According to PBEsol on r²SCAN+rVV10 geometries, a freestanding (110)-oriented nonpolar Pbcn Hf0.5Zr0.5O2 thin film with a thickness of 4 cation layers (indexed on a 5.0 × 5.7 × 5.2 Å cell, Hf and Zr in alternate planes, with 3 H2O taken up on each face per 39 Å² cell) (remark: the same calculation in r2SCAN+rVV10 missed its lab check; it may have no barrier to the lower form; only metastable) has a surface formation energy (mean of both faces, relative to the crystal and free H2O at 0 K) of -0.35 J/m² and a reaction energy per H2O taken up by the bare film (negative if exothermic) of -1.439 eV. At the PBEsol on r²SCAN+rVV10 geometries level, a freestanding (211)-oriented antipolar Pbca ZrO2 thin film with a thickness of 5 cation layers (indexed on a 10.1 × 5.3 × 5.1 Å cell, at +1.5% biaxial strain, bare) (remark: not checked against measurements; it may have no barrier to the lower form; only metastable) shows a surface formation energy (mean of both faces, relative to the equally strained crystal) of 1.25 J/m², an E_rel (ref. bulk m-phase, P21/c, at zero strain) of 430.7 meV per cation and a magnitude of the vacuum-level step across the film of 0.00 eV. According to PBEsol, the (7 5 -1)-oriented surface of cubic Rh (rhodium metal) (Fm-3m) (unreconstructed, vicinal to (110)) (remark: not checked against measurements) has a surface formation energy of 2.97 J/m². In experiments on Pt (Fm-3m), the mean surface energy is 2.28 J/m² (solid at melting point). At the PBEsol level, the (223) surface of Pt (Fm-3m) (unreconstructed, vicinal to (111)) (remark: not checked against measurements) shows a surface formation energy of 1.99 J/m². At the r²SCAN on r²SCAN+rVV10 geometries level, a free-standing (110) film of 10 cation layers cut from zinc blende (F-43m) ZnO (indexed on a 4.5 × 4.5 × 4.5 Å cell, 2×2 cell, with 6 H2O taken up on each face per 58 Å² cell) (remark: the same calculation in r2SCAN+rVV10 missed its lab check) shows a surface formation energy (mean of both faces, relative to the crystal and free H2O at 0 K) of -0.68 J/m² and a reaction energy per H2O taken up by the bare film (negative if exothermic) of -1.113 eV. According to r²SCAN on r²SCAN+rVV10 geometries, a P-3m1 hexagonal La2O3 (11-20) film, free-standing, 12 cation layers (indexed on a 3.9 × 3.9 × 6.1 Å cell, bare) (remark: not checked against measurements) has a surface formation energy (mean of both faces) of 1.12 J/m², an energy with respect to the hexagonal (P-3m1) bulk polymorph of 242.0 meV per cation and a magnitude of the vacuum-level step across the film of 0.00 eV. According to PBEsol on r²SCAN+rVV10 geometries, a freestanding (110)-oriented film of TiO2 in the α-PbO2 structure (Pbcn, 4 cation layers thick) (indexed on a 4.5 × 5.5 × 4.9 Å cell, with 2 H2O taken up on each face per 35 Å² cell) (remark: the same calculation in r2SCAN+rVV10 missed its lab check) has a surface formation energy (mean of both faces, relative to the crystal and free H2O at 0 K) of -0.23 J/m² and a reaction energy per H2O taken up by the bare film (negative if exothermic) of -1.368 eV. At the LDA on rescaled PBEsol geometries level, the (375) surface plane of cubic TiN (titanium nitride) (Fm-3m) (unreconstructed, vicinal to Ti-ended (111), second lowest-energy edge termination in PBEsol at midway chemical potentials, whose least coordinated atom is Ti with 2 neighbours, stoichiometric) (remark: not checked against measurements) shows a surface formation energy (chemical potentials midway between the pure elements' limits) of 4.34 J/m². At the r²SCAN+rVV10 level, a freestanding (001)-oriented antipolar Pbca HfO2 thin film with a thickness of 6 cation layers (indexed on a 10.0 × 5.2 × 5.0 Å cell, at +3% biaxial strain, bare) (remark: not checked against measurements; it may have no barrier to the lower form; only metastable) shows a surface formation energy (mean of both faces, relative to the equally strained crystal) of 2.07 J/m², an E_rel (ref. bulk m-phase, P21/c, at zero strain) of 709.6 meV per cation, an E_rel with respect to the lowest minimum located for this film of 66 meV per cation and a magnitude of the vacuum-level step across the film of 0.00 eV. Measurements on Co (Fm-3m) find a mean surface energy of 2.282 J/m² (high temperature, near melting point). At the RPBE on rescaled PBEsol geometries level, the (6-1-50) surface of Co (P63/mmc) (unreconstructed, terrace ending in a close pair of planes, vicinal to (10-10), lowest-energy edge termination in PBEsol, whose least coordinated atom is Co with 7 neighbours) (remark: not checked against measurements) shows a surface formation energy of 2.12 J/m². Experimentally, Ni (Fm-3m) has a mean surface energy of 1.94 J/m² (at melting point, in vacuum, zero creep). At the LDA on rescaled PBEsol geometries level, the (557) surface plane of cubic Ni (nickel) (Fm-3m) (unreconstructed, vicinal to (111)) (remark: not checked against measurements) shows a surface formation energy of 2.72 J/m². According to r²SCAN+rVV10, an isolated slab of 8 cation layers cleaved from bulk Fm-3m fluorite CeO2 parallel to (110) (with 2 HCl taken up on each face per 42 Å² cell) (remark: not checked against measurements) has a surface formation energy (mean of both faces, relative to the crystal and free HCl at 0 K) of 0.07 J/m², an energy relative to bulk cubic fluorite (Fm-3m) and free HCl at 0 K of 24.1 meV per cation and a reaction energy per HCl taken up by the bare film (negative if exothermic) of -1.768 eV.